DFT results

[HSE06] Sn7S2Se2Te3 (space group R-3m): calculated bandgap energy = 0.00 eV
[BLYP+D3(BJ)] CdHg3Zn3Te7 (space group R3m), -2.4% (0001) biaxial strain: calculated bandgap energy = 0.00 eV